| Crystal | Case | Theory | Number of Al lattice sites left unoccupied | Number of O lattice sites left unoccupied | Number of surviving interstitials, off-site atoms and antisites | Number of atoms relocated to another lattice site of their own species | Final PKA displacement [Å] |
|---|---|---|---|---|---|---|---|
| Al2O3 | recoiling Al atom, corundum structure, bonded to 6 O, 190-atom cell at 0 K, kicked about 3° off the line of one of its bonds, away from that neighbour, 14° from pointing at a bonded neighbour, 61° from the c axis, on a line that passes 0.5 Å from the O atom 1.9 Å ahead, one trajectory after a recoil of 29.7 eV | r2SCAN molecular dynamics | 0.00 | 1 | 2 | 1 | 0.0 |